Simulation summary

GGA-PBEsol run on KU2Te6 [Immm] finished: largest K–ligand distance in the first coordination shell = 3.565 Å
r²SCAN run on Cd3SbI3 [Pm-3m, #221] finished: theoretical density = 6.111 g/cm^3, nearest-neighbor distance averaged over all atoms = 3.055 Å, unit cell dimension a = 6.111 Å, average nearest-neighbor distance at the 4-coordinate I site = 3.055 Å
GGA-PBEsol run on CdAl4Sb4Se [R3m, #160], uniaxial strain ∥ [11-20]: +1.2% finished: orientationally averaged effective hole mass (harmonic average) = 0.183 mₑ, strain energy per atom = 0.879 meV atom⁻¹, axial stress under uniaxial loading (tensile positive) = 0.828 GPa
SevenNet-0 (machine-learned potential) run on Yb3InC [Pm-3m] finished: average volume per atom = 26.0 Å^3/atom
SevenNet-0 (machine-learned potential) run on Ni5Ag2Sn [I4/mmm, #139] (remark: without LO-TO splitting) finished: highest Γ-point phonon frequency = 225 cm-1
DFT-LDA run on VPtS4 [P-3m1, #164] finished: net magnetization = 0.17 μ_B/atom
PET-OMat-S (machine-learned potential) run on TaNb3As2P2 [C2, #5], biaxial ε∥ = +3%, (001) plane finished: average volume per atom = 17.8 Å^3/atom
optB88-vdW run on T′-lanthanum copper oxide (remark: doubtful: it includes the strain energy of another functional's geometry) finished: heat of formation = -2.95 eV atom⁻¹
GGA-PBEsol run on delta-molybdenum monocarbide finished: average volume per atom = 10.1 Å^3/atom
r2SCAN+D3(BJ) run on Bi3Se4 [R-3m, #166] finished: DOS within ~0.2 eV of EF = 0.383 states/eV per atom
LAK run on H4SnNBr3 [R3, #146] finished: computed band-gap energy = 2.59 eV
HSE run on Zn2VSe4 [I-4, #82], biaxial ε∥ = +2.4%, (001) plane finished: maximum local spin moment = 1.210 μB
GGA-PBEsol run on Hf2ZrNi4As4 [I-42m, #121] finished: heat of formation = -0.72 eV atom⁻¹
HSE12s run on EuPtAl2 [R3m, #160] (remark: doubtful) finished: DOS within ~0.2 eV of EF = 0.390 states/eV per atom
r²SCAN run on Ti8Co7Ir [I4/mmm, #139], at a pressure of 16 GPa finished: unit cell dimension a = 8.283 Å, c = 5.850 Å, theoretical density = 8.173 g/cm^3, nearest-neighbor distance averaged over all atoms = 2.511 Å, shortest Ti–neighbor distance in the first coordination shell = 2.498 Å, largest Ti–ligand distance in the first coordination shell = 2.975 Å
r²SCAN run on AuCu2GeTe4 [I-42m, #121], ε_biax = +3% in the (001) plane, all other strains zero finished: DOS within ~0.2 eV of EF = 0.515 states/eV per atom, strain energy per atom = 17.27 meV atom⁻¹, average in-plane stress (tensile positive) = 3.216 GPa